Computed values

When an O atom (bonded to 2 In, 1 Ga and 1 Zn; to 3 In and 1 Zn without the defect; 2.68 Å from the defect) at an O vacancy holding one H (charge -1; as H on metal; the missing O was bonded to 3 In and 1 Zn; nearest metals Zn at 1.8 Å, In at 2.2 Å, In at 2.7 Å, In at 2.8 Å and In at 3.4 Å) in amorphous InGaZnO_x (In/Ga/Zn molar ratio 2/1/1) is calculated with r2SCAN meta-GGA (remark: such values missed their lab check; a learned potential made the glass; it may ionize in a larger cell; metals trap two of the electrons, and in HSE06 such forms are almost never as stable as charge +1; the sign means little, as η is near 1), the ¹⁷O NMR quadrupolar coupling parameter C_Q is 2.00 MHz and the asymmetry parameter of the nuclear quadrupole interaction is 0.93.
When the reaction Zr(NMe2)4 → C8H23N4Zr* + H* (by C-H scission; Zr(NMe2)4 = tetrakis(dimethylamido)zirconium) at a full inhibitor layer of acetylacetone (enol) (bound by Hacac → C5H7O2* + ½ H2; 2.7 per nm²) on W (110), bare (1.48 nm² surface unit cell, gas-phase pressure of 10 Pa) is calculated with transition-state theory on optB88-vdW//r2SCAN+rVV10 (remark: not checked against measurements; a product has no bond to the surface, and might desorb; an unconfirmed saddle; with estimated vibrations), the base-10 logarithm of the reverse rate coefficient in s⁻¹ at 250 °C is 5.4.
We ran r2SCAN+rVV10 on layered hexagonal (held flat) GaN with Y on 16.7% of the cation sites (clamped to the wurtzite phase's (0001) plane at -1% biaxial strain, one quasi-random Ga40Y8N48 cell) (remark: the same calculation in HSE06 missed its lab check) and found that its computed energy gap (counting any defect levels) is 2.2 eV.
When the Cu interstitial (Cu_i) in ceria (CeO2) is calculated with r2SCAN meta-GGA (remark: the spin is unsure; a lower state may be missing), the unpaired-spin count for q = +3 is 0.0, the unpaired-spin count for q = +2 is 1, the unpaired-spin count for q = +1 is 0.0 and the Cu site-projected magnetic moment inside the PAW augmentation sphere, defect charge +2 is 0.49 μ_B.
When carbon-doped SiGe (F-43m) with a dopant concentration of 3.7×10²⁰ atoms/cm³ (1.56% of the silicon replaced) (ordered alloy, neutral dopants in a periodic supercell, undoped r2SCAN lattice parameters, without SOC) is calculated with TASK on r2SCAN geometries (remark: not checked against measurements), the undoped-host L-valley offset EL − Ec is 0.541 eV and the shift of the L-point conduction band valley relative to EC after doping is 0.053 eV.
When the etch step (*N)3SiF + HF(g) + H2O(g) → (*N)2SiF2 + *NH + H2O(g) (HF breaking the Si-N back bond, with H2O as the proton's relay) on amorphous Si3N4 with 4.3 F and 4.3 NH per nm² (at the Si that starts bonded to F at 1.58, N at 1.73, N at 1.77 and N at 1.80 Å, whose 1.77 Å bond breaks, 1.16 nm² cell) is calculated with transition-state theory on rev-vdW-DF2//r2SCAN+rVV10 (remark: r2SCAN+rVV10 missed its lab check on barriers; its edge-sharing tetrahedra may be unusually reactive; one patch of a glass that a learned potential made; one site of one small amorphous model; the surface is metastable, as it has a lower form), the base-10 logarithm of the first-order rate constant in s⁻¹ for reaction of the adsorbed reactant at 25 °C is -6.5, the base-10 logarithm of the first-order rate constant in s⁻¹ for reaction of the adsorbed reactant at 250 °C is 1.2 and the base-10 logarithm of the first-order rate constant in s⁻¹ for reaction of the adsorbed reactant at 600 °C is 5.2.
We ran r2SCAN meta-GGA on S substituting for Ru at the Σ3 (112)[1-10] symmetric tilt grain boundary in RuAl with the CsCl structure (segregation site: most open Ru, boundary area per solute atom = 0.87 nm²) (remark: not checked against measurements; the host has moments that may be an artifact) and found that its segregation energy from substitutional solution in the RuAl bulk (negative when the solute is bound) is -0.57 eV.
When an isolated neutral Se–Au atom pair (lowest electronic state found, interaction energy divided by the bare nuclear Coulomb repulsion) is calculated with scalar-relativistic r2SCAN (remark: not checked against measurements), the interatomic screening function at 1.4 Å separation is 0.00114, the interatomic screening function at 1.5 Å separation is 0.000724, the interatomic screening function at 1.6 Å separation is 0.000427, the interatomic screening function at 1.8 Å separation is 7.44e-05, the interatomic screening function at 2 Å separation is -8.8e-05 and the interatomic screening function at 2.2 Å separation is -0.000151.
When Sn on Zn's site in zinc-blende ZnS (F-43m) (net spin 0 μB at charge +2 and 1 μB at charge +1) is calculated with HISS (remark: this method missed its lab check), the ε(2+/+) − Ev is 2.04 eV and the Ec − ε(2+/+) is 1.89 eV.
We ran PBEsol on HSE06 geometries on interstitial Cu in alpha-Al2O3 (R-3c) (charge 0, spin 1/2, about C1 symmetry, nucleus: Cu with 6 O at 2.01 to 2.35 Å and 2 Al at 2.12 to 2.28 Å, part of the defect, 2.12 Å from the atom with the most spin) (remark: transition-metal guests' couplings missed their lab check; this charge is never the stable one) and found that its ⁶³Cu isotropic hyperfine constant is 2476 MHz and its ⁶³Cu anisotropic hyperfine constant b (A∥ = a + 2b) is 42.8 MHz.
We ran ωB97M-V//PBE0-D3(BJ) on the gas-phase reaction Mo(iPrCp)2H2 + H2 → Mo(iPrCp)H3 + iPrCpH (remark: not checked against measurements; unsure, as CCSD(T) disagrees; a ground state's spin is unsure) and found that its enthalpy change of the reaction at 298 K is 323.6 kJ mol⁻¹, its Gibbs free energy change of the reaction at 298 K and 1 bar is 285 kJ mol⁻¹, its Gibbs free energy change of the reaction at 500 K and 1 bar is 258 kJ mol⁻¹ and its Gibbs free energy change of the reaction at 700 K and 1 bar is 232 kJ mol⁻¹.
When the reaction Sb(CH3)3(g) → Sb(CH3)2* + CH3* (dissociative adsorption; Sb(CH3)2 goes to the In atom and CH3 to the P atom) at the two atoms of one dimer (bare In and bare P) on clean InP(001)-2×4 with mixed dimers (2.77 nm² cell) is calculated with r2SCAN+rVV10, the d(Sb–In) at the TS (bond formed) is 2.83 Å, the d(C–P) at the TS (bond formed) is 2.73 Å, the R(Sb-C) in the transition-state geometry, bond broken is 2.86 Å and the νi(TS), lower bound is 413 cm⁻¹.